Computed values

According to r2SCAN+rVV10, 6-layer MoS₂ in AbA BcB AbA CaC AbA BcB stacking (sites lettered from the bottom, anions in capitals) (remark: not checked against measurements) has an average electrostatic potential at the atoms of layer 2 relative to those of layer 1 (layers numbered from the bottom) of -45.5 mV, a Δn_e transferred upwards from layer 1 to layer 2 of 1.69 ×10¹² cm⁻², an average electrostatic potential at the atoms of layer 3 relative to those of layer 2 (layers numbered from the bottom) of 55.2 mV, a Δn_e transferred upwards from layer 2 to layer 3 of -1.77 ×10¹² cm⁻², an average electrostatic potential at the atoms of layer 4 relative to those of layer 3 (layers numbered from the bottom) of 55.5 mV and a Δn_e transferred upwards from layer 3 to layer 4 of -1.79 ×10¹² cm⁻².